Computed values

reaction of Ga(OH)F(H$_{2}$O)–OGa(OH)$_{2}$(H$_{2}$O) (model compound for Ga$_{2}$O$_{3}$) with HF and the H$_{3}$O⁺ ion that cleaves the Ga–O linkage in water, reactants plus 3 explicit H2O, preformed etchant complex conc. 1 M, incoming group attaches to the metal first | r2SCAN-D4/SMD//B3LYP-D4 (remark: this method missed its lab check; the metal has fewer neighbors than in many solids, so may react far more easily than its film; the metal may hold too few waters; ωB97M-V's barriers on metals are below measured ones; forms with a further bridge, which can be much lower, were left out) | activation free energy at 25 °C (largest rise from the reactants or any earlier minimum) 37.3 kJ/mol | lg(k/s⁻¹) per bond from Eyring theory at 25 °C and c(preassociated etchant) = 1 mol/L 6.3